Calculated properties

| Formula | Method | Valence offset (film less substrate) [eV] | Conduction offset (film less substrate) [eV] |
|---|---|---|---|
| P21/c La2SiO5(010) on P-4m2 CdZnTe2(100) [zincblende (110)] | r2SCAN+rVV10 with HSE06 band edges | -3.06 | 1.66 |